## amorphous ZrF4, ligand transfer F* + TiCl4 → Cl* + TiFCl3, which hands Cl to a top Zr atom (originally bonded to 6 F), 1.39 nm² cell
r2SCAN+rVV10 results
remark: one site of one small amorphous model
new Cl–Zr bond length in the product: 2.32 Å